We ran PBEsol on HSE06 geometries on a Ru interstitial defect (Ru_i) in diamond cubic Si (charge -1, spin 1/2, about D2d symmetry, nucleus: Si with 4 Si at 2.31 to 2.35 Å, 4.75 Å from the atom with the most spin, mean of 4 alike) and found that its N↑ − N↓ in the atom's Voronoi cell is 0.004 electrons.